First-principles data

When a Se atom (bonded to 2 H, and to Ti of the surface) of intact adsorbed H2Se on bare, unpassivated (001) surface of the C54 polymorph of TiSi2 (coverage 0.64 per nm²) is calculated with r2SCAN ΔSCF on r2SCAN+rVV10 geometries (remark: its lab check passed, but had no case like this; the thin slab distorts; the surface is metastable, as it has a lower form; its calibration, in a metal, may not carry over; at best metastable, as a reacted form is lower), the Se 3d5/2 binding energy (referenced to the Fermi level, calibrated to one measured line) is 56.55 eV.

When a Se atom (bonded to 2 H, and to 2 Mo of the surface) of intact adsorbed H2Se on bare Mo(110) (coverage 0.89 per nm²) is calculated with RPBE ΔSCF on r2SCAN+rVV10 geometries (remark: its lab check passed, but had no case like this; its calibration, in a metal, may not carry over; at best metastable, as a reacted form is lower), the Se 3d5/2 binding energy (referenced to the Fermi level, calibrated to one measured line) is 56.00 eV.